Calculated properties

rVV10 run on Mg2SnZnO4 (magnesium tin zinc oxide) in Pmm2, No. 25, gold substitutional on zinc (Au_Zn), on 1 of 4 sublattice sites (remark: doubtful) finished: net spin moment of the cell = 0.234 μB, largest spin moment on one atom = 0.033 μB
DFT-r2SCAN run on F7In3Se, neutral fluorine vacancy defect (Vac_F) (site 1 of 3) in a sheet, 33 atoms per supercell (remark: doubtful: the moment doesn't fit the electron count, so bands are partly filled on this k-mesh) finished: net spin moment of the cell = 0.500 μB, largest spin moment on one atom = 0.029 μB
SevenNet-l3i5 (machine-learned potential) run on Rh3Sn4 intermetallic in R-3m, No. 166 finished: elastic constant C44 = 39.59 GPa, Poisson's ratio (Hill average) = 0.409, longitudinal speed of sound in a polycrystal = 3.959 km/s, transverse speed of sound in a polycrystal = 1.554 km/s, elastic Debye temperature = 191.2 K
PBEsol+DMFT run on CsSSe2V (010) surface in P-1, No. 2, film 6.6 angstroms in thickness finished: largest lasting moment of a d shell in the paramagnet = 0.139 μB, largest instantaneous moment of a d shell = 1.732 μB, mass enhancement of the quasiparticles = 1.150
DFT-r2SCAN run on SbSc4SnTe2 in P2/m, No. 10, bromine substitutional on tellurium (Br_Te) (site 1 of 2), x_Br = 25% finished: density of states within about 0.4 eV of the Fermi level = 0.458 states/eV per atom
DFT (LDA) run on DyCd2 in P6/mmm finished: net magnetic moment = 1.6 μB/atom
DFT-PBEsol run on Ca2Rh2Zn intermetallic in C2/c, No. 15 finished: volume = 20 Å³/atom
DFT-r2SCAN run on Ge2Si13C in Cm, Sn substituting for Si (site 13 of 13), 1 in 39 finished: substitution energy = 0.6 eV
HISS run on RbY2TlS4 in P-6m2 (remark: doubtful) finished: mean electron effective mass = 1.71 m_e
DFT-HSE06 run on W4Rh5Zn intermetallic in P4/mmm, No. 123, (110) surface, film 7.8 angstroms in thickness (remark: doubtful) finished: density of states within about 0.2 eV of the Fermi level = 0.686 states/eV per atom
HSEsol run on CdHg4S5 (cadmium mercury sulfide) in Cm, No. 8, (010) surface, film 4.2 angstroms in thickness finished: computed smallest direct gap = 2.188 eV
PET-MAD-S 1.6 (machine-learned potential) run on V2Mo2C3 (vanadium molybdenum carbide) in C2/m, No. 12 (remark: without LO-TO splitting) finished: highest zone-center phonon frequency = 742 cm-1
DFT-PBEsol run on SrAl2H2, (11-20) film, about 14 Å thick, with F for the outermost H finished: work function = 3.6 eV
DFT-r2SCAN run on Mn2Fe2Ni3 intermetallic in Imm2, No. 44 finished: net magnetic moment = 2.1 μB/atom
vdW-DF2 run on C2Hf2OSZr2 in P2/m, No. 10 (remark: doubtful: it includes the strain energy of another functional's geometry) finished: energy of mixing from Zr4C2SO and Hf4C2SO in the R-3m structure = 2.519 meV/atom
DFT-PBEsol run on BaY3Ru in Pmma finished: formation energy = -0.2 eV/atom